Simulation summary

| compound | system | method | remark | log10 k (k in s⁻¹, reaction from the adsorbed state, 25 °C) |
|---|---|---|---|---|
| α-cristobalite SiO2(101) with a surface NH2 density of 4.9 nm⁻² | etch step (*O)2Si(OH)2 + H2O(g) + H2O(g) → (*O)Si(OH)3 + *OH + H2O(g) (H2O breaking the Si-O back bond, with a second H2O as the proton's relay; once the site has reacted with 1 H2O), periodic slab with a lateral area of 1.63 nm² | transition-state theory on RPBE//r²SCAN+rVV10 | r2SCAN+rVV10 missed its lab check on barriers; a higher saddle may lie on the way; a lower path may exist; the surface is metastable, as it has a lower form | -10.8 |